DFT results

r2SCAN+rVV10+SOC gives Ir6Cu3MgZn2 in Cmm2, orthorhombic (remark: doubtful: it includes the strain energy of another functional's geometry) an Ir2CuZn–Ir2CuMg mixing energy (P4mm endmembers as reference) of -6.631 meV per atom.